## amorphous In-Ga oxide (In:Ga = 2:1), In atom (bonded to 5 O at 2.04 to 2.18 Å), defect-free, quenched sample 3
r2SCAN with semicore states results
remark: such values missed their lab check, which had only other elements; a learned potential made the glass
C_Q(¹¹⁵In): 278 MHz

## amorphous In-Zn-O with In:Zn = 2:1, In atom (bonded to 6 O at 2.11 to 2.33 Å), defect-free, quenched sample 7
r2SCAN with semicore states results
remark: such values missed their lab check, which had only other elements; a learned potential made the glass
C_Q(¹¹⁵In): 203 MHz

## amorphous In-Ga-O with In:Ga = 3:1, In atom (bonded to 6 O at 2.05 to 2.34 Å), defect-free, quenched sample 5
LAK on r2SCAN geometries results
remark: such values missed their lab check, which had only other elements; a learned potential made the glass
C_Q(¹¹⁵In): -139 MHz

## am-In₂O₃, In atom (bonded to 4 O at 2.08 to 2.13 Å), defect-free, quenched sample 7
r2SCAN with semicore states results
remark: such values missed their lab check, which had only other elements; a learned potential made the glass
C_Q(¹¹⁵In): 337 MHz

## amorphous In-Zn-O with In:Zn = 5:1, In atom (bonded to 5 O at 2.05 to 2.28 Å), defect-free, quenched sample 5
r2SCAN with semicore states results
remark: such values missed their lab check, which had only other elements; a learned potential made the glass
C_Q(¹¹⁵In): -323 MHz

## amorphous multicomponent oxide with In, Ga and Zn cations in a mole ratio of 3:2:1, In atom (bonded to 5 O; to 6 O without the defect; 2.53 Å from the defect) at an O vacancy with two H 2.1 and 4.1 Å away (charge +2; as one H on metal and a hydroxyl; the missing O was bonded to 1 In and 2 Ga; the metals nearest to the vacant site are Ga at 2.4 Å, In at 2.5 Å, Ga at 2.6 Å, In at 3.2 Å and In at 3.3 Å)
HSE06 on r2SCAN geometries results
remark: such values missed their lab check, which had only other elements; a learned potential made the glass; the sign means little, as η is near 1
C_Q(¹¹⁵In): 160 MHz

## amorphous multicomponent oxide with In, Ga and Zn cations in a mole ratio of 2:3:1, In atom (with a share of the trapped electrons; neighbours O at 2.19, 2.19, 2.32 and 2.42 Å; nearest metal Ga at 2.59 Å; 1.88 Å from the defect) at an O vacancy (charge 0; the missing O was bonded to 2 In, 1 Ga and 1 Zn; nearest metals In at 1.9 Å, Ga at 2.2 Å, Zn at 2.4 Å, In at 2.8 Å and Ga at 3.5 Å)
LAK on r2SCAN geometries results
remark: such values missed their lab check, which had only other elements; a learned potential made the glass; the sign means little, as η is near 1
C_Q(¹¹⁵In): -234 MHz
quadrupolar asymmetry parameter η_Q: 0.91

## amorphous In-Ga-O with In:Ga = 1:2, In atom (bonded to 7 O at 2.14 to 2.43 Å), defect-free, quenched sample 3
r2SCAN with semicore states results
remark: such values missed their lab check, which had only other elements; a learned potential made the glass; the sign means little, as η is near 1
C_Q(¹¹⁵In): -118 MHz

## amorphous multicomponent oxide with In, Ga and Zn cations in a mole ratio of 2:1:2, In atom (bonded to 6 O at 2.10 to 2.50 Å), defect-free, quenched sample 7
r2SCAN with semicore states results
remark: such values missed their lab check, which had only other elements; a learned potential made the glass; the sign means little, as η is near 1
C_Q(¹¹⁵In): -168 MHz

## amorphous In-Zn-O with In:Zn = 1:1, In atom (bonded to 6 O; to 5 O without the defect; 2.04 Å from the defect) at an O vacancy with one H 4.2 Å away (charge +1; as H on metal; the missing O was bonded to 3 In and 1 Zn; the metals nearest to the vacant site are In at 2.0 Å, In at 2.3 Å, In at 2.5 Å, Zn at 2.6 Å and Zn at 2.6 Å)
LAK on r2SCAN geometries results
remark: such values missed their lab check, which had only other elements; a learned potential made the glass
C_Q(¹¹⁵In): -153 MHz

## amorphous In-Ga-Zn oxide (In:Ga:Zn = 1:4:1), In atom (bonded to 6 O; 3.69 Å from the defect) at an O vacancy holding one H (charge +1; as H on metal; the missing O was bonded to 1 In, 2 Ga and 1 Zn; nearest metals Ga at 1.8 Å, Zn at 2.1 Å, Ga at 2.3 Å, In at 2.4 Å and Ga at 3.5 Å)
HSE06 on r2SCAN geometries results
remark: such values missed their lab check, which had only other elements; a learned potential made the glass
C_Q(¹¹⁵In): -316 MHz

## amorphous multicomponent oxide with In, Ga and Zn cations in a mole ratio of 3:1:1, In atom (bonded to 5 O; 3.67 Å from the defect) at an O vacancy holding one H (charge +1; as H on metal; the missing O was bonded to 1 In and 2 Ga; nearest metals Ga at 1.9 Å, Ga at 2.2 Å, In at 2.8 Å, In at 3.4 Å and In at 3.5 Å)
r²SCAN results
remark: such values missed their lab check, which had only other elements; a learned potential made the glass
C_Q(¹¹⁵In): 67 MHz
quadrupolar asymmetry parameter η_Q: 0.62

## amorphous In-Ga-Zn oxide (In:Ga:Zn = 10:1:1), In atom (bonded to 6 O; 3.85 Å from the defect) (the higher in coupling of 2 such) at an O vacancy (charge +2; the missing O was bonded to 2 In and 1 Zn; nearest metals Zn at 1.7 Å, In at 2.5 Å, In at 2.6 Å, In at 3.4 Å and In at 3.5 Å)
HSE06 on r2SCAN geometries results
remark: such values missed their lab check, which had only other elements; a learned potential made the glass
C_Q(¹¹⁵In): 225 MHz

## amorphous In-Ga oxide (In:Ga = 1:1), In atom (bonded to 5 O at 2.09 to 2.21 Å), defect-free, quenched sample 5
r2SCAN with semicore states results
remark: such values missed their lab check, which had only other elements; a learned potential made the glass
C_Q(¹¹⁵In): 102 MHz

## amorphous In-Zn-O with In:Zn = 1:2, In atom (bonded to 5 O; to 6 O without the defect; 2.49 Å from the defect) at an O vacancy (charge +2; the missing O was bonded to 2 In and 2 Zn; nearest metals Zn at 2.2 Å, In at 2.5 Å, Zn at 2.6 Å, In at 2.6 Å and Zn at 3.3 Å)
HSE06 on r2SCAN geometries results
remark: such values missed their lab check, which had only other elements; a learned potential made the glass
C_Q(¹¹⁵In): 264 MHz

## amorphous InGaZnO4, In atom (bonded to 6 O; 3.56 Å from the defect) at interstitial H (charge +1; as a hydroxyl; nearest metals Ga at 2.6 Å, In at 2.7 Å, In at 2.7 Å, Ga at 3.0 Å and Zn at 3.4 Å)
LAK on r2SCAN geometries results
remark: such values missed their lab check, which had only other elements; a learned potential made the glass; includes a lasting rearrangement of the glass
C_Q(¹¹⁵In): 79 MHz